Q: What does PBEsol give for rhombohedral BiAlO3 (under 5 GPa pressure)?
A: The change in volume is -3.291 %.

Q: What does r2SCAN+SOC give for Hg2Nb2O7 (Fd-3m) (+1% biaxial strain in the (001) plane)?
A: The volume is 13.2 Å³/atom.

Q: What does PET-MAD-S 1.6 (machine-learned potential) give for Nb4CP3 (P3m1)?
A: The volume is 14.9 Å³/atom.

Q: What does r2SCAN give for Sr2HfPbO6 (Fm-3m)?
A: The mean electron mass is 0.34 m_e.